DFT results

formula	system	method	remark	energy barrier for polarization reversal [meV per formula unit]
Ge-doped polar orthorhombic (Pca2_1) Hf0.5Zr0.5O2 with Ge on 3.12% of the cation sites and uncompensated vacancies on 3.12% of the O sites	at zero stress, one Zr16Hf15GeO62 SQS realization, spatially uniform switching, roles of polar and spacer layers exchanged	r²SCAN+rVV10	not checked against measurements; another path to the same state is lower	107.5